DFT results

When the gas-phase ion-pair formation e⁻ + SnH(NMe2)2 → SnH(NMe2)⁺ + NMe2⁻ + e⁻ is calculated with ωB97M-V//ωB97X-D3(BJ) (remark: not checked against measurements), the thermodynamic threshold (T = 0 K) is 8.22 eV.